Simulation summary

At the HSE06 on r2SCAN geometries level, 1/3[-1100](0001) slip in silicon carbide in P63mc (polytype 4H, slip plane belonging to the glide set, 3% out-of-plane compressive strain, constant-stress enthalpy rather than bare energy) (remark: not checked against measurements) shows a γus (normal relaxation only) of 3411 mJ/m² and a γ-surface energy at the full slip vector, atoms relaxed only perpendicular to the slip plane of 20.7 mJ/m².
According to LAK + Landauer transport, the Ag-on-Ni substitutional defect at a CsCl-type NiAl Σ5 (310)[001] symmetric tilt CSL boundary (areal solute density 1.29 atoms/nm²) (remark: the same calculation in r2SCAN missed its lab check on pure metals' clean boundaries; may not be converged) has an added area-specific resistance vs. the undoped boundary of 0.048 fΩ m², an areal resistance of 0.642 fΩ m², a ⟨R⟩, average electron reflection probability of 39.1 % and a Landauer–Büttiker conductance per unit area of 0.6081 ×10¹⁵ S/m².
According to HSE06//r2SCAN+rVV10, the reaction NH2(surface) + 1/2 Br2(g) → Br(surface) + 1/2 N2(g) + H2(g) on β-Si3N4(0001) with 6.0 NH2 and 6.0 NH per nm², in which Br has replaced 6.0 NH2 per nm² (in-plane supercell area: 1.50 nm2) (remark: not checked against measurements) has a coverage-averaged reaction energy, 0 → this coverage of 0.32 eV.
According to HISS, an O vacancy occupied by a single H atom in a-InGaZnO4 (remark: a learned potential made the glass; not checked against measurements; in r2SCAN it would probably ionise first at some sites) has a standard deviation among sites of the lowest single-hop barrier for hydrogen hopping from a metal to a hydroxyl, charge state +1 of 0.32 eV and a std. dev. of the lowest single-hop energy barrier over sites, H migration among metal sites, charge state +1 of 0.68 eV.
According to DFT (PBEsol), BaIn2 in Imma (r²SCAN geometry, a < b < c setting) has a vF (Fermi-surface average) of 5.84 ×10⁵ m/s.
According to r2SCAN+rVV10, an inhibitor layer of (dimethylamino)trimethylsilane (bound by SiMe3(NMe2) + H* → SiC3H9* + C2H7N) on Si0.5Ge0.5(100)-2×1 surface with one hydrogen atom bonded to each end of every dimer (0.8 molecules per nm² in a 1.22 nm² surface cell) (remark: this layer may not form) has a highest occupied state of the slab referenced to the vacuum level of -4.71 eV and a lowest unoccupied state of the slab, referenced to vacuum of -3.04 eV.
According to hybrid DFT (HSE06), F at an interstitial site in quartz (silica) in P3221 (ground-state configuration in each charge state) (remark: the supercell may bias an open shell's anisotropy; not checked against measurements) has a formation energy change ΔE_form of the defect in charge state 0 for a -1.5% hydrostatic change in cell volume of 82 meV, a formation energy change ΔE_form of the defect in charge state 0 for a +1.5% hydrostatic change in cell volume of -77 meV, a strain-induced shift in formation energy under -2% in-plane biaxial strain on (001), charge state q = 0 of 232 meV, a strain-induced shift in formation energy under +2% in-plane biaxial strain on (001), charge state q = 0 of -196 meV, a change in defect formation energy at -1% strain under uniaxial stress along [100] for charge state 0, most favorable orientation of 30 meV and a change in defect formation energy at +1% strain under uniaxial stress along [100] for charge state 0, most favorable orientation of -85 meV.
At the RPBE on r2SCAN+rVV10 geometries level, individual Zn atom on a free-standing 1H-WS2 monolayer in which O occupies one S site of the upper S plane (remark: not checked against measurements) shows an energy barrier for penetration through the sheet from above, measured from the landing site of 6.98 eV and a through-sheet diffusion barrier from below, starting at the landing site of 7.09 eV.
According to transition-state theory on HSE06-D3(BJ)//r2SCAN+rVV10, the reaction O-H* + Hf(NEtMe)4 → O-Hf(NEtMe)3* + HNEtMe (Hf(NEtMe)4 = tetrakis(ethylmethylamido)hafnium) at a full inhibitor layer of (dimethylamino)trimethylsilane (bound by SiMe3(NMe2) + H* → SiC3H9* + C2H7N; 2.5 per nm²) on amorphous HfO2 surface with an OH density of 6.7 nm⁻² (at a gas pressure of 10 Pa, in a 1.19 nm² simulation cell) (remark: not checked against measurements; a surface atom is drawn up, over an unknown barrier; one patch of a glass that a learned potential made; other bonds change too; with estimated vibrations) has an activation energy from the local Arrhenius slope for gaseous product desorption at 250 °C of 0.86 eV and a lg(k_des/s⁻¹) for gaseous product desorption, T = 250 °C of 8.2.
According to DFT (r2SCAN), vacancy-mediated W diffusion in tantalum carbide in Fm-3m (substitutional on the Ta site, paired with V_Ta) (remark: not checked against measurements; activation energies built on it missed their lab check) has an Em (3D) of 4.99 eV and a maximum saddle-point energy of the dopant-moving jumps, with the lowest dopant–vacancy pair as zero of 4.75 eV.
At the DFT (r2SCAN) level, ScPdSn in P-62c (r2SCAN structure) shows a G/A (ballistic) across (0001) of 0.269 ×10¹⁵ S/m², a G/A (ballistic) across (10-10) of 0.115 ×10¹⁵ S/m², a G/A (ballistic) across (11-20) of 0.114 ×10¹⁵ S/m² and a G/A (ballistic) across (10-11) of 0.204 ×10¹⁵ S/m².
According to r2SCAN+SOC, BaPtSi in P213 (r2SCAN lattice parameters and atomic positions) has a vF (Fermi-surface average) of 4.91 ×10⁵ m/s.